Computed values

Calculations on the (001) surface of Cs2 Mn1 Sn1 Te4 (space group Fddd) (12.7-Å-thick slab) with r²SCAN yield a largest spin moment on one atom of 4.202 μB. Calculations on the (110) surface of ZrGeO4 (space group I41/amd) (9.5 Å film) with SevenNet-l3i5+D3(BJ) (machine-learned potential) yield a surface energy of 1.35 J/m².